Simulation summary

compound; space group; method; result
Ca3PtAl3Si2; P-62m; r2SCAN; "avg. Bader charge (Ca) 1.33 e; avg. Bader charge (Pt) -3.52 e; avg. Bader charge (Al) 1.29 e; avg. Bader charge (Si) -2.17 e"
ScTi4Co5; P4/mmm; r2SCAN; "avg. Bader charge (Sc) 1.44 e; avg. Bader charge (Ti) 1.33 e; avg. Bader charge (Co) -1.35 e"
HoSCl; Pmmn; r²SCAN+rVV10; "avg. Bader charge (Ho) 2.03 e; avg. Bader charge (S) -1.31 e; avg. Bader charge (Cl) -0.73 e"
NiFeIrO6; P-31c; r²SCAN+U; "avg. Bader charge (Ni) 1.45 e; avg. Bader charge (Fe) 1.93 e; avg. Bader charge (Ir) 2.33 e; avg. Bader charge (O) -0.95 e"
Ba2Mg12Zn5; R-3m; r2SCAN; "avg. Bader charge (Ba) 1.00 e; avg. Bader charge (Zn) -2.25 e"
Hf3Ti2Ir3; P63/mcm; r2SCAN; "avg. Bader charge (Hf) 1.43 e; avg. Bader charge (Ti) 1.34 e; avg. Bader charge (Ir) -2.32 e"
Ca3MgGa; Cmcm; r2SCAN; "avg. Bader charge (Ca) 1.17 e; avg. Bader charge (Mg) -1.16 e; avg. Bader charge (Ga) -2.34 e"
VAlAsO; P4/nmm; r2SCAN; "avg. Bader charge (V) 0.77 e; avg. Bader charge (Al) 2.37 e; avg. Bader charge (As) -1.38 e; avg. Bader charge (O) -1.77 e"
Pa2O4S; R-3m; r2SCAN; "avg. Bader charge (Pa) 2.92 e; avg. Bader charge (O) -1.19 e; avg. Bader charge (S) -1.10 e"
Cs2Rb3F6; C2/m; r2SCAN; "avg. Bader charge (Cs) 0.93 e; avg. Bader charge (Rb) 0.90 e; avg. Bader charge (F) -0.76 e"
Cr2Ru3Ir3; Pm; r2SCAN; "avg. Bader charge (Cr) 1.01 e; avg. Bader charge (Ru) -0.05 e; avg. Bader charge (Ir) -0.62 e"
V6CrPt; Amm2; r2SCAN; "avg. Bader charge (V) 0.31 e; avg. Bader charge (Cr) -0.15 e; avg. Bader charge (Pt) -1.74 e"
BaPd5As2; Immm; r2SCAN; "avg. Bader charge (Ba) 1.32 e; avg. Bader charge (Pd) -0.21 e; avg. Bader charge (As) -0.12 e"
CaMgNp2O8; Cmmm; r²SCAN+U; "avg. Bader charge (Ca) 1.62 e; avg. Bader charge (Mg) 1.78 e; avg. Bader charge (Np) 2.85 e; avg. Bader charge (O) -1.14 e"
Ba6CuIn2N; C2/m; r2SCAN; "avg. Bader charge (Ba) 1.10 e; avg. Bader charge (Cu) -0.99 e; avg. Bader charge (In) -1.89 e; avg. Bader charge (N) -1.84 e"
Zn3In2O6; R3m; r2SCAN; "avg. Bader charge (Zn) 1.29 e; avg. Bader charge (In) 1.94 e; avg. Bader charge (O) -1.29 e"